LiCuClBr (11-20) (P3m1), thickness t = 15.5 Å
functional: rVV10
electron affinity: 3.33 eV

InGaAlAs3 (Cm), (010) surface, 8.3 Å film
functional: HSE06@PBE
calculated band gap: 1.84 eV

ordered Cd0.5Hg0.5S0.5Se0.5 (11-20) (P3m1), thickness t = 8.6 Å
functional: DFT (PBEsol)
ionization potential: 5.78 eV

rhombohedral AlF3, cadmium substitutional on aluminum (Cd_Al), 1-in-8 replacement
functional: r2SCAN meta-GGA
remark: doubtful
substitution energy: 10.06 eV